Crystal	Space group	System	Method	Result
BeAl₂SiN₄	Pc, No. 7	-	an optimally tuned hybrid (PBE-based)	calculated excess of the least direct gap over the band gap, by the optimally tuned hybrid 0.11 eV; tuned share of exact exchange at short range 29.4 %; spread of the Wannier function that it's tuned on 1.25 Å²
Cu2CdSnTe2S2	C2	carriers: holes	HSE	hole mass in HSE06, in the lightest direction 0.65 mₑ; hole mass in HSE06, in the heaviest direction 0.85 mₑ; assured density-of-states mass of the holes in HSE06 0.80 mₑ; complexity factor of the holes in HSE06 1.2; assured complexity factor of the holes in HSE06 1.2; least vertical distance from the holes' band to the next, near its edge, in HSE06 0.02 eV
SrCu2Al9	I41/amd	-	r²SCAN	spin polarisation of the current, negative for the minority spin 0.00 %; lowest plasma frequency of any direction 3.75 eV; highest plasma frequency of any direction 5.51 eV; resistivity times mean free path 16.3 10⁻¹⁶ Ω m²; resistivity times mean free path, along the best axis 11.0 10⁻¹⁶ Ω m²; resistivity times mean free path, along the worst axis 21.5 10⁻¹⁶ Ω m²
(101) BeP₂ surface	I4₁/amd, No. 141	-	r²SCAN	work function 5.18 eV
Sc₃Zr₄N₈	C2/m, No. 12	-	r2SCANh	volume 12.4 Å³ per atom
FeCo₃Ni₃	R3m, No. 160	-	r²SCAN	formation energy 0.00 eV per atom
ZrHg₂	I4/mmm, No. 139	-	r²SCAN	net magnetic moment 0.00 μB per atom
Zr₂Ni₇	C2/m, No. 12	-	r²SCAN	density 8.67 g/cm³; energy above competing phases -6 meV/atom; cohesive energy 5.29 eV/atom; states at Fermi level 0.79 per eV per atom
(312̄) La₃SbO₃ surface	C2/m, No. 12	-	r²SCAN	surface energy 0.68 J/m²
Y₁₀Sn₄C₃	I4/mmm, No. 139	-	r²SCAN	volume 24.5 Å³ per atom
ZnBe2S3	Fdd2	-	HSE	formation energy -1.10 eV per atom
MgHfO₃	R3̄, No. 148	-	r²SCAN	formation energy -3.44 eV per atom
(001) Cu₅Ga₉Se₁₆ surface	P4̄m2, No. 115	-	r²SCAN	surface energy 0.38 J/m²
CrAu3	Pm-3m	(111) surface	r²SCAN	adsorption energy of H by r2SCAN -0.03 eV; adsorption energy of N by r2SCAN 1.15 eV; adsorption energy of H less that of N by r2SCAN -1.18 eV
Zr2SnC MAX phase	P63/mmc	(0001) surface	r2SCAN+rVV10	surface energy 2.12 J/m²
Mg₃Ga₂Ge₃	Pnma, No. 62	-	r²SCAN	volume 19.4 Å³ per atom